YScAu2Cd2 in P4/mmm, 3/3 superlattice / PBEsol / density of states within about 0.4 eV of the Fermi level 0.472 states/eV per atom